DFT results

Task: estimate the ωB97M-V/C-PCM//B3LYP-D4 result for neutral Ge–Si bond hydrolysis in Ge(OH)F2–SiH3 (SiGe cluster model) in water (associative mechanism, in pure water, 3 extra water molecules treated explicitly) (remark: this method missed its lab check; the change with temperature is unreliable; ωB97M-V's barriers for Ge and SiGe are far above those from measured etch rates).
Answer: log10 of the Eyring rate per bond in s⁻¹ (80 °C, in pure water) -17.8 and log10 of the Eyring rate per bond in s⁻¹ (160 °C, in pure water) -13.7

Q: What does optB88-vdW//rev-vdW-DF2 give for the reaction acac* → CH3C(O)CHC(CH2)O* + H* on Al/Ru-terminated RuAl(110) (acac: acetylacetonate) (remark: the same calculation in rev-vdW-DF2 missed its lab check)?
A: The activation barrier from the adsorbed reactant is 0.57 eV.